DFT results

At the HSE06 hybrid DFT level, one N atom replacing one O atom in amorphous In-Ga oxide (In:Ga atomic ratio 1:5) (mean for 6 sites with 1 indium and 2 gallium next to the defect anion, Fermi level at the bottom of the conduction band, ½N2 and ½O2 as references) (remark: a learned potential made the glass; not checked against measurements, and a related check on crystals missed; a single hole may be bound too weakly) shows an E^f (q = 0) of 4.57 eV. According to HSE06 hybrid DFT, interstitial oxygen close to the interface of SiO2 with the (001) face of silicon (model 2) (0.0 Å into the Si from interface 1, bonded to 2 Si at charge 0, Fermi level at the VBM of Si, against O2 molecules) (remark: one site in one model; the defect moves or rebonds away from this site; not checked against measurements) has a defect formation energy E_f for q = 0 of -4.45 eV. According to HSE06 hybrid DFT, V_O defect in amorphous InGaZnO4 (mean over 3 sites with 1 In + 1 Ga + 2 Zn around the O site, Fermi level at the conduction band minimum, against ½O2) (remark: a learned potential made the glass; not checked against measurements) has an E^f (q = +2) of 2.91 eV. According to r2SCAN+rVV10//rev-vdW-DF2, cyclo[C(CHC)CCHCHCH] adsorbed on Al-terminated Ni2Al3(10-11) (remark: the same calculation in rev-vdW-DF2 missed its lab check) has a formation energy relative to CH4(g) and H2(g) of 8.38 eV. According to r2SCAN+rVV10//rev-vdW-DF2, the NH2 adsorbate on Mo(110) precovered with acetylacetonate (acac) at an areal density of 2.3 nm⁻² (1.75 nm² cell, acac: acetylacetonate) (remark: the same calculation in rev-vdW-DF2 missed its lab check on clean surfaces; the layer rearranges into a lower form than its reference) has a formation energy relative to NH3(g) and H2(g) of -1.15 eV. According to r2SCAN+rVV10//rev-vdW-DF2, COOH adsorbed on Ru(10-15) with a precoverage of 5.9 C2H5 nm⁻² (supercell area of 1.35 nm²) (remark: the same calculation in rev-vdW-DF2 missed its lab check on clean surfaces; the layer rearranges into a higher form than its reference, and a lower one may exist; the layer has a lower arrangement that the search missed; the search may have missed a lower arrangement of the layer) has an energy of formation from H2O(g), CH4(g) and H2(g) of 1.45 eV and a change in adsorption energy relative to the clean surface (positive = weaker binding) of 0.59 eV. At the RPBE//rev-vdW-DF2 level, CH2CH2OH adsorbed on Rh(111) precovered with 3.0 PF3 per nm² (1.01 nm² cell) (remark: the same calculation in rev-vdW-DF2 missed its lab check on clean surfaces) shows an energy of formation from CH4(g), H2O(g) and H2(g) of 2.72 eV and a change in adsorption energy relative to the clean surface (positive = weaker binding) of 0.09 eV. According to HISS, C on Si's site near the interface of SiO2 on the polar faces of 4H-SiC (2.3 Å into the amorphous SiO2 from interface 2, the C face, (000-1), of 4H-SiC against SiO2, at a site bonded to 4 O, Fermi level at the VBM of 4H-SiC, against graphite and Si) (remark: one site in one model; includes a wider rearrangement of the stack; not checked against measurements) has a defect formation energy E_f for q = 0 of 7.66 eV. At the HSE06 hybrid DFT level, interstitial F in amorphous In-Ga-Zn-O with an In:Ga:Zn atomic ratio of 1:2:1 (site where it relaxes to a fluoride ion in the -1 charge state, F coordinated to Ga (1.87 Å) and In (2.18 Å), Fermi level at the CBM, relative to ½F2) (remark: a learned potential made the glass; not checked against measurements; one site in one model; may include the glass's own relaxation; includes a lasting rearrangement of the glass) shows an E^f (q = -1) of -3.97 eV. According to r2SCAN meta-GGA, Cl on O's site in amorphous In-Zn oxide (In:Zn = 1:2) (at an O site originally bonded to Zn at 1.96 Å, Zn at 2.03 Å, In at 2.06 Å, In at 2.46 Å, Fermi level at the conduction band minimum, against ½Cl2 and ½O2) (remark: a learned potential made the glass; not checked against measurements; one site in one model; includes a lasting rearrangement of the glass) has an E^f (q = +1) of 0.63 eV. At the r2SCAN meta-GGA level, H interstitial in the interfacial region of HfO2 on Ga-terminated (001) GaAs (5.4 Å into the GaAs from interface 2, the lower cation-terminated (001) face of GaAs against HfO2, bonded to 1 As + 1 Ga at charge +1, bonded to 1 Ga at charge -1, Fermi level at the VBM of GaAs, against H2 molecules) (remark: one site in one model; not checked against measurements) shows a defect formation energy E_f for q = +1 of 0.94 eV and a defect formation energy E_f for q = 0 of 1.84 eV. According to HISS, a Si vacancy near the interface of Si2N2O on Si(001) (9.0 Å into the Si from interface 2, at a site bonded to 4 Si, Fermi level at the VBM of Si, against Si) (remark: one site in one model; a nearby site is lower; a lower state of another sort isn't counted; not checked against measurements) has a defect formation energy E_f for q = +1 of 4.23 eV. At the r2SCAN+rVV10//rev-vdW-DF2 level, SiHI2 adsorbed on Si-terminated IrSi(011) (axes b < a < c) precovered with 5.1 F per nm² (1.57 nm² cell) (remark: the same calculation in rev-vdW-DF2 missed its lab check on clean surfaces) shows an energy of formation from HI(g), SiH4(g) and H2(g) of -3.66 eV. According to HSE06 hybrid DFT, N replacing O near the interface of an amorphous Al2O3 layer on amorphous InGa3Zn2O8 (1.1 Å into the amorphous InGa3Zn2O8 from interface 1, at a site bonded to 2 Ga + 1 In, Fermi level at the VBM of amorphous InGa3Zn2O8, against N2 molecules and O2 molecules) (remark: one site in one model; not checked against measurements) has a defect formation energy E_f for q = 0 of 4.40 eV and a defect formation energy E_f for q = -1 of 6.01 eV. According to r2SCAN meta-GGA, an interstitial C defect in the near-interface region of an Al2O3/4H-SiC(0001) stack (1.7 Å into the amorphous Al2O3 from interface 2, the C face, (000-1), of 4H-SiC against Al2O3, bonded to 1 Al + 2 O at charge 0, bonded to 2 Al + 1 O at charge -4, Fermi level at the VBM of 4H-SiC, against graphite) (remark: one site in one model; includes a wider rearrangement of the stack; involves a charge that breaks a bond of the interface's own; the defect moves or rebonds away from this site; not converged with the cell's size; not checked against measurements) has a defect formation energy E_f for q = -2 of 3.72 eV, a defect formation energy E_f for q = -3 of 6.10 eV and a defect formation energy E_f for q = -4 of 8.31 eV. According to optB88-vdW//rev-vdW-DF2, CH3NC/RuAl(110) with mixed Al/Ru termination (remark: the same calculation in rev-vdW-DF2 missed its lab check) has an energy of formation from CH4(g), NH3(g) and H2(g) of 1.89 eV.